Computed values

Formula & Space group & Case & Method & Remark & Computed band gap [eV] \\
\hline
SrMgSi & Pnma & -2% uniaxial strain along [100] & revM11 & doubtful & 4.1 \\